DFT results

Formula	Symmetry	System	Method	Remark	¹³C hyperfine tensor eigenvalue with the smallest absolute value [MHz]	Intermediate-magnitude principal value of the ¹³C hyperfine tensor [MHz]	Largest-magnitude principal value of the ¹³C hyperfine tensor [MHz]	Core spin-polarisation contribution to the ¹³C Fermi contact term [MHz]
C (carbon)	#227	substitutional Mn, charge 0, spin 1/2, about D2d symmetry, nucleus: C with 4 C at 1.53 to 1.55 Å, 3.92 Å from the atom with the most spin, mean of 8 alike	HSE06	-	-1.59	-1.90	-2.23	0.30
4H-carborundum	P6₃mc	Pt_Si center, 4H polytype, charge -2, spin 1, on the hexagonal site of Si, about C3v symmetry, nucleus: C with 4 Si at 1.86 to 1.90 Å, 4.78 Å from the atom with the most spin, mean of 3 alike	HSE06	the ground state is unsure	1.58	1.60	2.43	-0.12